Calculations on Sr2MgZn3 [Imm2, #44] with r2SCAN yield an incompressibility of 34 GPa. With r2SCAN, we obtain for AgAuF6 [P312, #149] a nearest-neighbour Au–F distance of 1.95 Å and a nearest-neighbour Ag–F distance of 2.27 Å. Calculations on GaBi [P21/m, #11] with r2SCAN+rVV10 yield a Ga 4s projected DOS at the Fermi level (states/eV per Ga atom) of 0.10, a Ga 4p projected DOS at the Fermi level (states/eV per Ga atom) of 0.21, a Bi 6s projected DOS at the Fermi level (states/eV per Bi atom) of 0.037 and a Bi 6p projected DOS at the Fermi level (states/eV per Bi atom) of 0.46. Calculations on CuGaCrO4 [P4122] with r2SCAN+U yield a width of the fully spin-polarized energy window below the VBM of 0.95 eV and an E_CBM(opposite spin) − E_CBM of 2.43 eV. With r2SCAN, we obtain for Sc4GeCAs [I4mm, #107] an unscreened intraband plasma energy of 2.49 eV, a lowest plasmon frequency of 16.23 eV, a solar absorptivity of the opaque material of 57 %, a T_vis of a 10 nm film of 31 %, a hyperbolic bandwidth of 0.00 eV and a mean imaginary dielectric constant ε₂ due to interband transitions at wavelengths of 800 to 2500 nm of 15. Calculations on Ca2Pd3P3 [Immm, #71] with r2SCAN yield an atomic volume of 17.8 Å3/atom. With r2SCAN, we obtain for Ba3Zn2Ga9 [Immm] a lightness in the CIE L*a*b* color space of 83, a CIELAB a* (+ red, − green) of 1, a b* (CIELAB color) of 0.00 and a C* value in CIELAB color space of 1. With r2SCAN+U, we obtain for Cs2LiCeCl6 [Fm-3m] a nearest-neighbour Li–Cl distance of 2.60 Å, a nearest-neighbour Ce–Cl distance of 2.75 Å and a nearest-neighbour Cs–Cl distance of 3.78 Å. With r2SCAN, we obtain for La4Ru3C5 [C2/m, #12] an interband part of Im ε(ω) at a photon energy of 0.5 eV of 62, an interband part of Im ε(ω) at a photon energy of 0.75 eV of 38, an interband part of Im ε(ω) at a photon energy of 1 eV of 22, an interband part of Im ε(ω) at a photon energy of 1.25 eV of 19, an interband part of Im ε(ω) at a photon energy of 1.5 eV of 15 and an interband part of Im ε(ω) at a photon energy of 2 eV of 15. Calculations on Rb2KNaI4 [P2/m, #10] with r2SCAN+rVV10 yield a hole mass 6° off the ab-plane normal of 2.5 m₀, a b-axis hole mass mh,b of 2.5 m₀ and an effective hole mass along a direction 6° from the a axis of 2.5 m₀. Calculations on TiMnSi2 [Pbam] with r2SCAN yield a Fermi-level density of states of 0.31 per eV per atom. With r2SCAN, we obtain for Mg7Si8O22(O2) [C2/m] an average electron effective mass of 16.00 m₀. With r2SCAN+U, we obtain for PbMn(PO4)2 [C2/m, #12] a net magnetic moment μ of 0.00 μB per atom. With r2SCAN+rVV10, we obtain for grumiplucite (Bi2HgS4) [C2/m] a nearest-neighbour Hg–S distance of 2.36 Å and a nearest-neighbour Bi–S distance of 2.62 Å. Calculations on PrCoSb3 [Pbcm, #57] with r2SCAN yield a nearest-neighbour Co–Sb distance of 2.56 Å, a Sb–Sb nearest-neighbor distance of 3.02 Å and a nearest-neighbour Pr–Sb distance of 3.24 Å. With r2SCAN, we obtain for Ti5Rh2In4 [Pbam, #55] a ħω_p of 2.43 eV, an rms electron group velocity at EF of 2.92 ×10⁵ m/s, an electrical resistivity times electron MFP of 27.1 ×10⁻¹⁶ Ω m², a min. plasma freq. of 1.52 eV, a ħω_p (max) of 3.53 eV and a ρ0λ along the best axis of 15.0 ×10⁻¹⁶ Ω m².